Relaxed structures from a DFT study of an O vacancy near the interface of Hf0.5Zr0.5O2/SiO2 on Si(001)

They can include metastable forms and reference structures, such as a clean host or a free molecule. Learned potentials proposed many of the starting structures, and made any amorphous part.

A periodic cell (H8Hf34O259Si244Zr32), relaxed in HSE06:
577
Lattice="10.8885 10.8885 0 -10.8885 10.8885 0 1.0861 -0.355 38.0228" pbc="T T T"
O -2.562 8.11 0.218
O -8.03 13.612 0.16
O 2.858 13.611 0.161
O -2.562 18.999 0.218
Si -1.419 9.264 0.271
Si -6.853 14.736 0.294
Si 4.034 14.735 0.296
Si -1.42 20.152 0.27
Si 1.6 1.724 0.424
Si 2.013 7.052 0.382
Si -6.776 9.39 0.44
Si 4.111 9.389 0.44
Si 1.599 12.612 0.425
Si 2.014 17.942 0.382
Si -3.677 6.969 0.506
Si -3.678 17.857 0.505
Si -1.707 3.572 0.628
Si -3.378 12.683 0.587
Si 7.51 12.683 0.588
Si -1.706 14.46 0.628
Si 0.25 8.146 1.554
Si -8.055 10.943 1.633
Si 2.833 10.942 1.634
Si 0.249 19.035 1.554
Si 3.03 5.458 1.725
Si -2.402 10.902 1.722
Si 8.486 10.902 1.723
Si -5.213 13.668 1.67
Si 5.675 13.668 1.671
Si 3.03 16.347 1.725
Si -2.573 5.384 1.813
Si -5.247 8.19 1.756
Si 5.641 8.189 1.755
Si -2.573 16.272 1.813
Si 0.107 2.759 1.861
Si 0.107 13.647 1.862
Si -1.097 6.794 3.005
Si -9.357 9.534 3.007
Si 1.531 9.533 3.007
Si -6.614 12.268 2.99
Si 4.274 12.267 2.99
Si -1.096 17.683 3.005
Si 1.563 4.157 3.074
Si -6.543 6.799 3.133
Si 4.345 6.799 3.134
Si -3.85 9.57 3.055
Si 7.038 9.57 3.055
Si 1.563 15.046 3.075
Si -1.102 1.291 3.198
Si -3.962 4.108 3.167
Si -1.102 12.179 3.198
Si -3.962 14.996 3.167
Si -2.537 2.708 4.443
Si 0.217 5.488 4.447
Si -7.973 8.19 4.392
Si -2.479 8.165 4.378
Si 2.915 8.19 4.392
Si -5.255 10.915 4.391
Si 5.633 10.915 4.391
Si -7.958 13.629 4.386
Si -2.537 13.596 4.443
Si 2.931 13.63 4.386
Si 0.217 16.377 4.447
Si -2.479 19.054 4.378
Si -5.243 5.468 4.544
Si -10.629 10.836 4.503
Si 0.259 10.836 4.503
Si -5.243 16.356 4.545
Si -1.155 4.093 5.778
Si 4.253 4.083 5.811
Si -3.829 6.837 5.81
Si 1.57 6.846 5.786
Si 7.059 6.837 5.81
Si -6.601 9.544 5.767
Si -1.15 9.498 5.803
Si 4.287 9.545 5.767
Si -9.281 12.262 5.794
Si -3.905 12.253 5.786
Si 1.607 12.262 5.794
Si 6.984 12.253 5.786
Si -1.154 14.981 5.778
Si 4.253 14.972 5.811
Si 1.571 17.734 5.786
Si -1.15 20.387 5.802
Si 0.214 2.731 7.138
Si 2.911 5.475 7.143
Si -5.225 8.194 7.144
Si 5.663 8.194 7.143
Si -2.524 10.887 7.121
Si 8.365 10.889 7.119
Si -5.249 13.619 7.146
Si 0.215 13.619 7.138
Si 5.639 13.62 7.146
Si 2.912 16.364 7.143
Si -2.495 5.451 7.17
Si 0.208 8.16 7.172
Si -7.935 10.908 7.166
Si 2.954 10.909 7.166
Si -2.494 16.339 7.169
Si 0.209 19.048 7.17
Si -1.172 1.366 8.481
Si -3.889 4.086 8.503
Si 1.559 4.119 8.497
Si -6.593 6.814 8.498
Si -1.145 6.81 8.543
Si 4.296 6.814 8.495
Si -9.316 9.532 8.503
Si -3.861 9.55 8.509
Si 1.572 9.533 8.503
Si 7.028 9.552 8.507
Si -6.573 12.269 8.53
Si -1.172 12.253 8.48
Si 4.314 12.271 8.53
Si -3.888 14.974 8.502
Si 1.562 15.007 8.496
Si -1.143 17.698 8.542
Si 2.953 2.788 9.842
Si 0.17 10.873 9.834
Si 11.058 10.872 9.832
Si 2.955 13.678 9.845
Si 0.208 5.446 9.894
Si 5.648 5.45 9.865
Si -5.24 5.45 9.869
Si -7.935 8.187 9.866
Si -2.522 8.18 9.887
Si 2.953 8.186 9.863
Si 8.367 8.181 9.882
Si -5.194 10.915 9.878
Si 5.695 10.918 9.877
Si -2.539 13.601 9.86
Si 8.348 13.601 9.861
Si 0.213 16.335 9.893
Si 1.562 1.383 11.076
Si 1.562 12.273 11.078
Si -1.208 4.091 11.205
Si -3.902 6.821 11.229
Si 1.586 6.827 11.222
Si 6.987 6.821 11.222
Si -6.534 9.539 11.209
Si 4.356 9.539 11.204
Si -1.201 14.978 11.201
Si 1.588 17.714 11.226
Si 4.315 4.111 11.276
Si -1.182 9.544 11.27
Si 9.706 9.543 11.267
Si -3.862 12.254 11.293
Si 7.026 12.255 11.295
Si 4.317 15 11.281
Si 0.172 2.658 12.433
Si -7.922 10.983 12.412
Si 2.969 10.981 12.407
Si 0.176 13.549 12.44
Si -2.557 5.468 12.588
Si 2.965 5.523 12.611
Si -5.209 8.184 12.644
Si 0.221 8.18 12.583
Si 5.682 8.184 12.638
Si -2.551 16.358 12.575
Si 2.968 16.414 12.618
Si 0.22 19.068 12.582
Si -2.555 10.859 12.702
Si 8.33 10.853 12.7
Si -5.214 13.625 12.665
Si 5.679 13.629 12.671
Si 1.525 4.05 13.705
Si -9.222 9.611 13.749
Si 1.668 9.614 13.748
Si 1.534 14.938 13.714
Si -1.159 6.825 13.934
Si -6.615 12.217 13.941
Si -1.102 12.22 13.935
Si 4.278 12.212 13.935
Si 9.784 12.216 13.926
Si -1.161 17.711 13.931
Si -3.876 15.021 14.026
Si -6.635 6.928 14.07
Si 4.252 6.927 14.056
Si 7.003 15.024 14.05
Si -3.886 9.491 14.151
Si 7.004 9.483 14.154
Si 2.609 2.534 15.078
Si 0.039 5.183 15.067
Si 2.627 13.422 15.082
Si 0.044 16.077 15.067
Si 0.557 0.192 15.165
Si -2.167 2.968 15.191
Si -7.61 8.79 15.226
Si 3.281 8.786 15.219
Si -5.791 10.414 15.235
Si 5.099 10.41 15.232
Si 0.568 11.088 15.168
Si -2.166 13.868 15.192
Si 5.854 5.772 15.323
Si -5.038 5.785 15.358
Si -2.645 7.866 15.464
Si 8.24 7.85 15.47
O 1.556 1.403 15.604
O 1.567 12.298 15.609
O -1.048 4.082 15.671
O -1.05 14.982 15.668
O -3.816 6.783 15.77
O 7.06 6.772 15.775
H 0.829 5.798 16.154
H 0.828 16.704 16.152
O 3.004 3.352 16.424
O 3.057 14.234 16.42
O -2.729 13.109 16.525
O 8.176 13.074 16.519
O 0.327 10.266 16.567
H -5.507 10.838 16.636
H 5.38 10.834 16.633
O 0.317 21.152 16.569
O 5.126 5.398 16.731
O 2.502 8.669 16.689
O 2.499 19.571 16.698
O 5.138 16.351 16.785
O -1.973 8.139 16.947
O -1.975 18.998 16.954
Si 1.3 9.382 17.538
Si 1.29 20.274 17.543
O -4.422 14.444 17.944
O 6.445 14.43 17.865
Si 2.558 3.413 17.976
O -0.87 5.958 17.978
Si -3.028 13.626 18.027
Si 7.831 13.618 18.002
Si 2.599 14.304 17.97
O -0.846 16.83 17.996
O 1.041 4.023 18.126
Si 5.304 4.657 18.145
O 1.075 14.902 18.085
Si -1.101 7.549 18.191
O 0.345 8.271 18.221
Si 5.335 15.566 18.182
Si -1.095 18.418 18.198
O 0.341 19.158 18.225
O -1.709 3.518 18.488
O -1.664 14.394 18.498
O 2.63 1.935 18.594
O 3.809 4.229 18.64
Si -0.434 4.536 18.636
O 2.66 12.821 18.585
Si -0.383 15.41 18.644
O -8.928 10.289 18.707
O 1.982 10.284 18.694
O 3.832 15.126 18.654
O -3.407 12.407 18.989
O 7.443 12.425 18.995
O 5.921 5.589 19.319
O -4.88 5.539 19.364
Si -8.844 11.672 19.546
Si 2.067 11.67 19.53
O -1.867 7.795 19.625
O -1.866 18.656 19.633
O 0.54 1.272 19.929
O 0.56 12.152 19.912
O -4.234 10.098 19.991
O 6.63 10.113 20.001
O -0.287 4.788 20.219
O -0.17 15.651 20.219
Si -3.358 11.448 20.275
Si 7.506 11.464 20.278
O -1.766 11.144 20.471
O 9.097 11.155 20.459
Si -4.514 16.114 20.832
Si -4.306 5.16 20.884
O -7.972 11.511 20.89
O 2.938 11.504 20.875
Si -0.539 1.047 21.082
Si -0.505 11.923 21.077
O -3.066 15.474 21.109
Si -1.69 8.026 21.225
Si -1.676 18.905 21.229
Hf -4.885 8.805 21.316
Hf 5.999 8.825 21.334
O -4.521 6.708 21.52
O 6.363 6.699 21.528
O -5.602 15.079 21.481
O 5.372 15.071 21.521
O -0.498 8.949 21.615
O -0.488 19.851 21.587
O 3.264 5.787 21.723
O -3.814 12.117 21.664
O 7.065 12.132 21.672
O 3.298 16.663 21.73
Zr -1.162 15.378 21.834
O -0.907 2.448 21.89
Zr -1.147 4.504 21.894
O 4.154 8.263 21.935
O -0.856 13.314 21.905
O -6.731 8.267 21.974
O -3.019 8.616 22.046
O 7.872 8.6 22.04
O -1.582 6.6 22.053
O -1.551 17.505 22.093
O 2.86 3.181 22.218
Si 3.901 4.397 22.248
O 1.563 7.709 22.209
O 2.911 14.067 22.206
Si 3.967 15.279 22.243
O 1.574 18.589 22.203
Si 3.031 7.213 22.428
O 0.138 11.181 22.369
O 10.977 11.194 22.381
Si 3.039 18.082 22.434
O -5.455 10.274 22.614
O 5.434 10.28 22.625
Hf -7.748 11.954 22.803
Hf 3.149 11.963 22.781
Zr 0.699 20.13 23.149
O 0.395 4.808 23.157
Zr 0.7 9.252 23.161
O 0.403 15.694 23.175
Zr -3.32 6.64 23.336
O -8.309 10 23.307
O 2.596 9.999 23.308
Zr -3.296 17.55 23.363
Hf -4.301 11.758 23.556
Hf 6.591 11.764 23.571
O -5.995 12.834 23.601
O 4.894 12.825 23.617
O 1.578 1.844 23.743
O 1.596 12.742 23.729
O 3.851 4.621 23.903
O -4.409 5.03 23.919
O 3.875 15.499 23.907
O -4.414 15.933 23.872
Hf -0.456 1.561 23.994
O -2.023 4.881 23.951
Hf -0.445 12.466 23.97
O -2.472 12.889 24.034
O 8.414 12.885 24.044
O -2.026 15.784 23.968
O 3.354 7.232 24.098
O -5.007 7.619 24.109
O 5.886 7.636 24.098
O 3.348 18.104 24.106
Hf 1.858 3.843 24.224
Zr -6.439 9.21 24.155
Zr 4.442 9.229 24.177
Hf 1.87 14.744 24.197
O 0.575 7.851 24.723
O 0.584 18.741 24.711
Zr -0.473 6.047 24.795
O -2.17 7.442 24.826
O -0.243 10.666 24.791
O 10.64 10.656 24.802
Zr -0.453 16.928 24.775
O -2.159 18.353 24.831
O -4.65 10.179 24.938
O 6.242 10.187 24.948
Hf 5.049 5.951 25.043
O -7.183 11.241 25.115
O 3.713 11.224 25.134
Zr -3.374 14.525 25.066
Zr 7.509 14.518 25.096
Hf 5.044 16.833 25.061
O 0.118 3.096 25.302
O 0.126 13.975 25.294
O 1.388 5.502 25.478
O 1.396 16.388 25.484
O -4.31 12.594 25.559
O 6.58 12.601 25.57
Zr -6.341 13.099 25.763
Zr 4.537 13.101 25.765
O 2.709 3.027 25.934
O 2.708 13.917 25.932
O -5.296 14.93 25.98
O 5.588 14.923 26.019
Hf 2.153 7.336 26.065
O -7.187 8.791 26.071
O 3.706 8.785 26.086
Hf 2.152 18.225 26.065
O -4.19 6.291 26.405
O 6.707 6.29 26.381
O 3.759 6.056 26.565
O -2.255 9.763 26.575
O 8.628 9.77 26.585
O 3.757 16.952 26.581
O -1.101 6.004 26.661
O -1.087 16.905 26.655
Hf -2.585 7.591 26.838
Hf 8.312 7.594 26.839
Hf -0.347 10.461 26.836
Hf 10.538 10.456 26.848
Zr -4.049 10.651 26.804
Zr 6.834 10.651 26.82
O 1.468 0.796 26.925
O 1.275 9.138 26.933
O 1.473 11.686 26.928
O 1.273 20.026 26.934
O -2.893 3.767 26.986
Zr -7.859 10.487 26.963
Zr 3.03 10.486 26.977
O -2.895 14.651 26.964
O -0.945 1.487 27.117
O -0.94 12.376 27.114
Hf 0.932 2.733 27.211
Hf 0.935 13.626 27.197
O -6.173 11.794 27.391
O 4.713 11.806 27.402
O -4.354 8.822 27.627
O 6.533 8.817 27.628
Zr -4.382 15.824 27.948
Zr -4.389 4.94 27.971
O 1.898 6.886 28.104
O -0.922 7.922 28.101
O 1.889 17.774 28.108
O -0.921 18.823 28.102
O -3.61 12.046 28.226
O 7.279 12.046 28.238
O -0.492 3.934 28.268
O -0.492 14.824 28.258
O 2.255 3.772 28.383
O 2.253 14.662 28.384
Hf -2.006 13.41 28.454
Hf 8.883 13.407 28.466
O -5.969 14.564 28.512
Zr 3.36 5.485 28.557
O -2.859 6.186 28.615
O 4.912 14.575 28.55
Zr 3.354 16.377 28.566
O -2.854 17.071 28.601
Hf -0.929 5.875 28.829
Hf -0.92 16.766 28.815
O -5.684 6.421 28.924
O 5.21 6.414 28.911
O -8.111 9.716 28.948
O -0.271 10.34 28.927
O 10.619 10.345 28.936
Zr 0.821 8.524 29.05
O 2.772 9.711 28.956
Zr 0.826 19.415 29.053
Zr -5.276 12.785 29.263
Zr 5.608 12.788 29.271
O 0.915 1.879 29.439
O 0.915 12.766 29.443
Hf -5.105 8.35 29.462
Hf 5.782 8.342 29.463
O -3.586 14.364 29.476
O 7.304 14.361 29.488
O -5.478 10.479 29.702
O 5.408 10.471 29.698
O -7.147 12.402 29.958
O 3.741 12.397 29.966
O 0.185 6.943 30.195
O 0.181 17.837 30.194
Hf 2.36 2.971 30.277
O -1.636 12.764 30.337
O 9.258 12.766 30.349
Hf 2.359 13.858 30.277
O 2.9 5.101 30.441
O 2.887 15.994 30.447
O -3.503 8.227 30.461
O 7.385 8.22 30.462
Hf -7.273 10.373 30.588
Hf 3.617 10.368 30.593
Zr -0.002 11.383 30.656
Zr 10.89 11.384 30.663
O -1.332 4.665 30.829
O -1.329 15.549 30.825
O -6.458 8.494 30.976
O 4.432 8.487 30.978
O 0.895 9.366 30.965
O 0.904 20.257 30.968
O -5.036 13.401 31.326
O 5.854 13.395 31.335
Zr -2.962 14.144 31.483
Zr 7.926 14.142 31.493
O 1.976 0.862 31.678
O 1.066 3.692 31.734
O 1.973 11.744 31.68
O 1.067 14.576 31.738
Si -0.297 4.506 32.047
Si -3.162 8.427 32.023
Si 7.726 8.425 32.023
Si -0.296 15.391 32.045
O 3.514 3.387 32.139
O 3.516 14.277 32.138
O -3.799 4.951 32.177
Hf 0.284 7.871 32.225
O -3.797 15.84 32.173
Hf 0.285 18.758 32.224
O 2.414 7.22 32.339
O -1.703 7.868 32.278
O 2.413 18.109 32.34
O -1.702 18.756 32.279
O -3.405 9.973 32.4
O 7.483 9.971 32.399
O -0.997 11.018 32.372
O 9.893 11.013 32.376
Zr 2.525 5.191 32.551
Si -6.051 13.497 32.598
Si 4.835 13.495 32.603
Zr 2.524 16.078 32.553
O 0.355 5.822 32.699
O -3.069 12.614 32.717
O 7.822 12.61 32.724
O 0.356 16.709 32.696
O 3.23 9.849 32.773
O -7.66 9.852 32.772
O -4.36 7.614 32.853
O 6.529 7.613 32.855
O 4.758 5.972 33.045
Hf -6.814 7.967 33.036
Hf 4.077 7.965 33.038
Si -2.468 11.155 33.017
Si 8.421 11.15 33.02
O -6.617 12.018 32.977
O 4.266 12.018 32.983
O 4.757 16.863 33.047
Si -8.126 11.374 33.071
Si 2.759 11.37 33.073
O -1.094 3.603 33.169
Si -4.487 5.966 33.193
Si 6.403 5.964 33.191
O -1.094 14.492 33.169
O -5.455 14.211 33.937
O 5.432 14.211 33.94
O 0.308 8.72 34.018
O 0.308 19.608 34.018
O 1.939 0.791 34.39
O 1.936 11.676 34.393
O 2.455 5.239 34.505
O 2.453 16.129 34.508
O -3.681 5.857 34.604
O -2.622 10.974 34.637
O 8.265 10.968 34.641
O -3.679 16.742 34.603
Si -0.884 3.445 34.826
Si -0.883 14.334 34.825
O 3.434 7.649 34.899
O 3.432 18.54 34.898
O 0.638 2.887 35.176
O 0.638 13.774 35.177
O -1.61 7.466 35.342
O -2.076 13.402 35.346
O 8.814 13.398 35.346
O -1.61 18.355 35.342
O 3.496 2.539 35.424
O -1.243 4.913 35.385
O 3.495 13.425 35.426
O -1.24 15.803 35.385
Si 1.97 1.951 35.533
Si 2.466 6.491 35.529
Si -0.12 8.149 35.454
Si 1.968 12.837 35.535
Si -5.769 13.691 35.465
Si 5.118 13.688 35.467
Si 2.466 17.382 35.53
Si -0.121 19.038 35.454
Si -2.386 6.066 35.573
O -4.673 12.476 35.606
O 6.215 12.475 35.607
Si -2.385 16.954 35.572
Si -3.064 12.148 35.653
Si 7.825 12.145 35.654
O 0.959 7.006 35.821
O 0.959 17.896 35.824
O -0.075 9.227 36.698
O -5.447 14.69 36.714
O 5.441 14.688 36.715
O -0.077 20.117 36.698
O 1.887 1.255 36.994
O 2.891 5.922 36.99
O 1.885 12.142 36.996
O 2.893 16.812 36.991
O -3.009 6.005 37.07
O -3.008 16.893 37.069
O -2.729 11.697 37.156
O 8.159 11.696 37.158
H -0.147 3.639 37.318
H -5.044 9.609 37.253
H 5.843 9.609 37.253
H -0.146 14.528 37.318
O -6.776 7.908 37.99
O 4.112 7.907 37.989
